Computed values

## MgZn5Te6 (space group P3m1, #156), -1.6% biaxial strain in the (10-10) plane
PBEsol results
V/N: 28 A^3/atom

## Li2LaRhO4 (space group P2/m, #10)
SevenNet-l3i5 (machine-learned potential) results
V/N: 12 A^3/atom

## LiCd2InS4 (space group I-42m, #121)
r²SCAN results
V/N: 24 A^3/atom

## PbSi7C2Ge6 (space group Imm2, #44), -0.8% uniaxial strain along [001]
MACE-MPA-0 (machine-learned potential) results
V/N: 19 A^3/atom

## MoPd3Zn2 (space group P4/mmm, #123)
r²SCAN results
V/N: 14 A^3/atom

## Sr3Sc4O9 (space group R3, #146)
PBEsol results
V/N: 13 A^3/atom

## stannite-type Cu2HgSnS4
N12 results
V/N: 21 A^3/atom

## cubic Th3P4-type Ti3N4
PBEsol results
V/N: 9 A^3/atom

## Ca2Cu3 (space group Immm)
r²SCAN results
V/N: 20 A^3/atom

## RbNaZnO2 (space group C2/c, #15)
PBEsol+D3(BJ) results
V/N: 15 A^3/atom

## CdHg2S2Se (space group Cmc21)
PET-OMAD-S (machine-learned potential) results
V/N: 26 A^3/atom

## Na2CdI4 (space group I-42m, #121)
PET-OMat-S (machine-learned potential) results
V/N: 50 A^3/atom